crystal & case & functional & remark & binding energy relative to the free atom (positive = bound) [eV] \\
\hline
one Ti adatom on TiN(111) fully covered with NH at the bulk-continuation N sites & including any reaction with the surface & RPBE & the same calculation in r2SCAN+rVV10 missed its lab check; it reacts with the surface, and a lower structure may well be missing; an idealized termination & 4.68 \\
single Ti adatom on Si(111), with one CH3 on each top Si atom & unreacted with the surface & rev-vdW-DF2 & the same calculation in r2SCAN+rVV10 missed its lab check; an atom lies within the surface & 2.39 \\
a single Co adatom on bare β-Si3N4(0001) & unreacted with the surface & HSE06+D3(BJ)//r2SCAN+rVV10 & the same calculation in r2SCAN+rVV10 missed its lab check; the surface is metastable, as it has a lower form & 4.00 \\
single W adatom on α-cristobalite SiO2(101) with 4.9 single silanols per nm² & unreacted with the surface & DFT-PBEsol & the same calculation in r2SCAN+rVV10 missed its lab check; rests on an intact structure that is metastable against reacting with the surface & 0.50 \\
a single Ag adatom on bare α-Al2O3(0001) & unreacted with the surface & HSE06+D3(BJ)//r2SCAN+rVV10 & the same calculation in r2SCAN+rVV10 missed its lab check & 0.74 \\
Ni_1 on clean GaN(10$\bar{1}$0) & unreacted with the surface & rev-vdW-DF2 & the same calculation in r2SCAN+rVV10 missed its lab check; the program warned about an electronic state & 3.03 \\